Simulation summary

Zr3Co (Cmcm, orthorhombic) was studied in r2SCAN, where its largest atomic magnetic moment equals 0.86 μB, its magnetisation μ_0M equals 0.00 T, its unsigned degree of spin polarisation at E_F equals 0.00 % and its E(lowest non-FM order) − E(FM) equals -14 meV per magnetic atom.
TiGeMoO6 (P-1, triclinic) was studied in HSE06, where its largest atomic magnetic moment equals 0.52 μB and its magnetisation μ_0M equals 0.00 T.
Within r2SCAN, Nb4O5 (P42/nmc) is found to have a largest atomic magnetic moment of 0.17 μB, a magnetisation μ_0M of 0.00 T and an E(lowest non-FM order) − E(FM) of -13 meV per magnetic atom.
YAl3S6 (R-3m) was studied in r2SCAN+rVV10 (remark: the magnetic order is undecided), where its largest atomic magnetic moment equals 0.15 μB, its magnetisation μ_0M equals 0.03 T, its unsigned degree of spin polarisation at E_F equals 26 % and its E(lowest non-FM order) − E(FM) equals 1 meV per magnetic atom.